Computed values

| Formula | Space group | Case | Method | Work function [eV] |
|---|---|---|---|---|
| AgHgAl | #164 | (10-11) face | r²SCAN | 4.15 |
| Fe6CoPd | #123 | (104) face | r²SCAN | 4.75 |
| Cu3Hg4Ga | #123 | (210) face | r²SCAN | 4.28 |
| Co3Pt5 | #65 | (111) face | r²SCAN | 4.96 |
| Cu2Al | #178 | (0001) face | r²SCAN | 4.81 |
| Ru2Nb3O10 | #33 | (100) face | r²SCAN | 5.80 |
| Ti3Si2 | P4/mbm | (221) surface | r²SCAN | 4.23 |
| Hf2Zr5B4N4 | #194 | (0001) face | r²SCAN | 4.62 |
| ZrGeSb | #129 | (001) face | PBEsol | 4.77 |
| FePt2Zn | I4/mmm | (114) surface | r²SCAN | 4.61 |
| Zr5AgIn2 | #140 | (101) face | r²SCAN | 3.80 |
| Hf2BN | #194 | (0001) face | r²SCAN | 4.76 |
| AgCoSbTe3 | P21 | (100) surface, no spin | r2SCAN+rVV10 | 4.75 |
| Ni3Ga2GeSi3 | #59 | (031) face, ISPIN = 1 | r²SCAN | 4.77 |
| CoIr2 | #194 | (20-21) face | LDA | 5.59 |
| FeRh2Cu | #225 | (311) face | r²SCAN | 4.51 |